Calculated properties

## H-modified monolayer MoS₂ (1.4 H/nm²), recoil ejection of H from the surface, PKA: outermost H with 1 H–S bond to the surface, E_PKA = 1.239 eV, direction: outward normal, cell: 1.40 nm², temperature: 0 K, one trajectory
r²SCAN molecular dynamics results
height of the H atom above its initial position at 3.93 fs: 0.52 Å
height of the H atom above its initial position at 10.21 fs: 1.01 Å
height of the H atom above its initial position at 20.59 fs: 1.56 Å
height of the H atom above its initial position at 31.17 fs: 2.01 Å